First-principles data

r2SCAN+rVV10 run on SrPtSb-type BaPtAs, NM calculation finished: modulus of rigidity (G) = 32 GPa, modulus of elasticity = 84 GPa
r2SCAN+rVV10 run on lead diselenide (I4/mcm, no. 140) finished: modulus of rigidity (G) = 22 GPa, modulus of elasticity = 59 GPa
PBE run on TiNb (Cmmm, no. 65) finished: modulus of rigidity (G) = 35 GPa, modulus of elasticity = 96 GPa; vs lab value: Ti0.5Nb0.5 (alloy, Im-3m): Young's modulus 85 GPa (polycrystal, annealed 800 °C and water quenched)
r2SCAN+rVV10 run on Rb2Mg(TeO3)2 (R-3m, no. 166) finished: modulus of rigidity (G) = 23 GPa, modulus of elasticity = 60 GPa
r2SCAN run on AlB2-type uranium disilicide finished: modulus of rigidity (G) = 65 GPa, modulus of elasticity = 162 GPa
r2SCAN run on Lu2Os3Ir (P63/mmc) finished: modulus of rigidity (G) = 74 GPa, modulus of elasticity = 200 GPa
r2SCAN run on Pd2RhTe2 (Cmcm), no spin finished: modulus of rigidity (G) = 29 GPa, modulus of elasticity = 81 GPa
r2SCAN run on Li2CdSi (P2/m, no. 10) finished: modulus of rigidity (G) = 32 GPa, modulus of elasticity = 76 GPa